DFT results

Formula, Space group, Functional, Result
NiN4H6O4, C2/m, revPBE0, optical absorption threshold at 10 per micron 5.611 eV; 589 nm reflectivity 6.897 %; real refractive index (589 nm) 1.712; k (589 nm) 0.000; real refractive index (193 nm) 2.341; k (193 nm) 0.877
rock-salt CeN, -, PBEsol+D3(BJ)+SOC, DOS within ~0.2 eV of EF 1.582 states/eV per atom; average electron speed at the Fermi level 1.804 10⁵ m/s